Computed values

Formula & Case & Method & Remark & Highest harmonic LVM wavenumber of the defect in a rigid host [cm⁻¹] & QTAIM charge of that F atom [e] \\
\hline
fluorine substituting for oxygen in amorphous InGaZnO4 generated with a cooling rate of 270 K/ps & charge -1, as a fluoride ion, with two electrons trapped near it, with F bonded to Zn at 1.98 Å, In at 2.17 Å & r2SCAN & a learned potential made the glass; in a larger cell the conduction band may take its electrons & 340 & -0.79 \\